Calculated properties

At the CCSD(T)//ωB97X-D3(BJ) level, the reaction RuCl(OH)(g) + e⁻ → RuCl(g) + OH⁺(g) + 2e⁻ (remark: not checked against measurements) shows a thermodynamic threshold energy at 0 K of 16.85 eV.
At the r2SCAN-D4//ωB97X-D3(BJ) level, the F-loss channel forming RhF₅⁻ in DEA to gaseous RhF₆ (remark: not checked against measurements) shows a thermodynamic threshold energy at 0 K of -2.43 eV.
According to ωB97M-V//ωB97X-D3(BJ), the reaction IrBr(CO)₂(g) + e⁻ → IrBr(CO)⁻(g) + CO⁺(g) + e⁻ (remark: not checked against measurements) has a thermodynamic threshold energy at 0 K of 13.26 eV.
At the ωB97M-V//ωB97X-D3(BJ) level, the gas-phase ion-pair formation e⁻ + PhNHMe → Ph⁻ + NHMe⁺ (rearranged) + e⁻ (parent molecule: N-methylaniline) (remark: not checked against measurements) shows a thermodynamic threshold energy at 0 K of 9.12 eV.
According to r2SCAN-D4//ωB97X-D3(BJ), the gas-phase dissociative ionization e⁻ + PO2H → PO2⁺ + H + 2 e⁻ (remark: not checked against measurements) has a thermodynamic threshold energy at 0 K of 14.13 eV.
At the B2GP-PLYP-D3(BJ)//ωB97X-D3(BJ) level, the reaction SbH₂(NCO)(g) + e⁻ → SbH(NCO)⁺(g) + H⁻(g) + e⁻ (remark: not checked against measurements) shows a thermodynamic threshold energy at 0 K of 10.33 eV.
At the B2GP-PLYP-D3(BJ)//ωB97X-D3(BJ) level, the gas-phase ion-pair formation e⁻ + Sb(SiMe3) → Sb⁻ + SiMe3⁺ + e⁻ (remark: not checked against measurements) shows a thermodynamic threshold energy at 0 K of 7.52 eV.
According to r2SCAN-D4//ωB97X-D3(BJ), the gas-phase dissociative electron attachment e⁻ + MoHF3 → MoHF2⁻ + F (remark: not checked against measurements) has a thermodynamic threshold energy at 0 K of 4.06 eV.
According to CCSD(T)//ωB97X-D3(BJ), the gas-phase dissociative ionization e⁻ + InMe(OSiH3) → InMe⁺ + SiH3O + 2 e⁻ (remark: not checked against measurements) has a thermodynamic threshold energy at 0 K of 10.21 eV.
At the B2GP-PLYP-D3(BJ)//ωB97X-D3(BJ) level, the gas-phase dissociative ionization e⁻ + SiH2(NMe2)2 → SiH(NMe2)2⁺ + H + 2 e⁻ (remark: not checked against measurements) shows a thermodynamic threshold energy at 0 K of 9.17 eV.
According to ωB97M-V//ωB97X-D3(BJ), the gas-phase dissociative electron attachment e⁻ + ZrCp(OH)3 → Zr(OH)3⁻ + Cp (remark: not checked against measurements) has a thermodynamic threshold energy at 0 K of 3.73 eV.
At the B2GP-PLYP-D3(BJ)//ωB97X-D3(BJ) level, the gas-phase dissociative electron attachment e⁻ + SiH(NEt2)2 → SiH(NEt2)⁻ + NEt2 (remark: not checked against measurements) shows a thermodynamic threshold energy at 0 K of 2.19 eV.
According to CCSD(T)//ωB97X-D3(BJ), the gas-phase dissociative ionization e⁻ + TeCl(NHMe) → TeCl + NHMe⁺ (rearranged) + 2 e⁻ (remark: not checked against measurements) has a thermodynamic threshold energy at 0 K of 8.17 eV.
At the ωB97M-V//ωB97X-D3(BJ) level, the gas-phase dissociative electron attachment e⁻ + MgCl(OSiMe3) → MgCl⁻ + OSiMe3 (remark: not checked against measurements) shows a thermodynamic threshold energy at 0 K of 3.34 eV.
According to ωB97M-V//ωB97X-D3(BJ), the reaction C₃F₆(g) + e⁻ → CF₃CCF₂⁺(g, rearranged) + F⁻(g) + e⁻ (parent molecule: hexafluoropropene) (remark: not checked against measurements) has a thermodynamic threshold energy at 0 K of 9.45 eV.
At the CCSD(T)//ωB97X-D3(BJ) level, the gas-phase ion-pair formation e⁻ + GeBrI3 → GeBrI2⁺ + I⁻ + e⁻ (remark: not checked against measurements) shows a thermodynamic threshold energy at 0 K of 7.06 eV.
At the B2GP-PLYP-D3(BJ)//ωB97X-D3(BJ) level, the gas-phase dissociative ionization e⁻ + Cu(O2CH)2 → Cu(O2CH) + O2CH⁺ (rearranged) + 2 e⁻ (remark: not checked against measurements) shows a thermodynamic threshold energy at 0 K of 10.48 eV.
At the B2GP-PLYP-D3(BJ)//ωB97X-D3(BJ) level, the gas-phase ion-pair formation e⁻ + TeBr(NH2) → TeBr⁺ + NH2⁻ + e⁻ (remark: not checked against measurements) shows a thermodynamic threshold energy at 0 K of 10.24 eV.
At the ωB97M-V//ωB97X-D3(BJ) level, the gas-phase dissociative electron attachment e⁻ + Si(NH2)(NMe2)3 → Si(NH2)(NMe2)2⁻ + NMe2 (remark: not checked against measurements) shows a thermodynamic threshold energy at 0 K of 3.25 eV.
According to PBE0-D3(BJ)//ωB97X-D3(BJ), the gas-phase dissociative electron attachment e⁻ + MoO2(NEtMe) → MoO(NEtMe)⁻ + O (remark: not checked against measurements) has a thermodynamic threshold energy at 0 K of 5.80 eV.
According to r2SCAN-D4//ωB97X-D3(BJ), the gas-phase dissociative electron attachment e⁻ + Si(OMe)2 → Si(OMe)⁻ + OCH3 (remark: not checked against measurements) has a thermodynamic threshold energy at 0 K of 3.89 eV.
According to r2SCAN-D4//ωB97X-D3(BJ), the gas-phase ion-pair formation e⁻ + GeCl2(thf) → GeCl2⁻ + THF⁺ + e⁻ (thf: tetrahydrofuran) (remark: not checked against measurements) has a thermodynamic threshold energy at 0 K of 8.21 eV.
At the B2GP-PLYP-D3(BJ)//ωB97X-D3(BJ) level, the gas-phase dissociative ionization e⁻ + Si2H5(NiPr2) → SiH3SiH2NCH(CH3)2⁺ (rearranged) + iPr + 2 e⁻ (parent molecule: (diisopropylamino)disilane) (remark: not checked against measurements) shows a thermodynamic threshold energy at 0 K of 7.93 eV.
At the CCSD(T)//ωB97X-D3(BJ) level, the Br-loss channel forming MoBr(CO)₂⁻ in DEA to gaseous MoBr₂(CO)₂ (remark: not checked against measurements) shows a thermodynamic threshold energy at 0 K of 0.79 eV.